Benchmark for alpha-ThSi2-type LaSi2

Resistivity at 300 K
- calculated, phonons alone in r²SCAN, at 300 K: 22.61 μΩ cm
- calculated, r²SCAN: 22.61 μΩ cm
- calculated, PBEsol: 20.46 μΩ cm
- experiment: 236 μΩ cm (tetragonal)

Lattice constant a
- calculated, B3LYP: 4.484 Å
- calculated, PBE0: 4.398 Å
- calculated, HSE06+D3: 4.314 Å
- calculated, r²SCAN+D4: 4.359 Å
- calculated, BEEF-vdW: 4.339 Å
- calculated, vdW-DF-cx: 4.293 Å
- calculated, vdW-DF2: 4.531 Å
- calculated, PBEsol: 4.278 Å
- calculated, HSE06: 4.271 Å
- calculated, PBE+D3: 4.262 Å
- calculated, PBE: 4.337 Å
- calculated, r²SCAN: 4.381 Å
- calculated, LAK: 4.422 Å
- calculated, LDA: 4.237 Å
- experiment: 4.31 Å (β, α-ThSi2 type)
- experiment: 4.27 Å (ThSi2 type)
- experiment: 4.281 Å (α-ThSi2 type)

Lattice constant c
- calculated, RPBE: 13.95 Å
- calculated, PBEsol: 13.79 Å
- calculated, r²SCAN0: 13.45 Å
- calculated, HSE06: 13.48 Å
- calculated, vdW-DF-cx: 13.84 Å
- calculated, LDA: 13.76 Å
- calculated, PBE0: 13.45 Å
- calculated, PBE: 13.87 Å
- calculated, PBE+D3: 13.8 Å
- calculated, vdW-DF3-opt2: 13.87 Å
- calculated, r²SCAN: 13.67 Å
- calculated, BLYP: 13.82 Å
- calculated, LAK: 13.62 Å
- calculated, rev-vdW-DF2: 13.86 Å
- experiment: 13.72 Å (ThSi2 type)
- experiment: 13.8 Å (β, α-ThSi2 type)